Lu3TlC (space group Pm-3m, no. 221) | r2SCAN meta-GGA | net magnetic moment μ 0.00 μB per atom
Y2ZnNiSe5 (space group P-3m1, no. 164) | r2SCAN+rVV10 | E_form -1.35 eV per atom
ScWAs3 (space group C2/m, no. 12) | r2SCAN+rVV10 | atomic volume 20.2 Å³ per atom
V7Sn (space group Im-3m, no. 229) | r2SCAN meta-GGA | E_form -0.01 eV per atom